Calculated properties

When the band of the antisymmetric deformation of GeH3 bonded to Ge (2 modes per cell) at the reacting site after the step GeH4(g) → GeH3* + H* (at neighbouring atoms of two dimers in one row (bare Si and bare Ge)) on clean (2 × 1) Si(001) surface (2.4 nm² cell) is calculated with r2SCAN+rVV10 (remark: not checked against measurements; this method's intensities are noisy on Si and Ge, and weak ones by twofold or more; the product may have lower forms), the absolute IR intensity A per cell (E-field perpendicular to the surface) is 2.3 km/mol.